Calculations on a Zn atom (bonded to 4 O; 2.88 Å from the defect) at interstitial H (charge -1; as H on metal; nearest metals In at 1.9 Å, In at 2.1 Å, In at 2.8 Å, In at 2.8 Å and Zn at 2.9 Å) in low-density amorphous structure of InGaZnO4 at 4.75 grams per cubic centimetre with LAK on r2SCAN geometries (remark: such values missed their lab check; a learned potential made the glass; the structure isn't a minimum in HSE06; usually not the lowest form at this charge) yield a ⁶⁷Zn NMR quadrupolar coupling parameter C_Q of 29.6 MHz.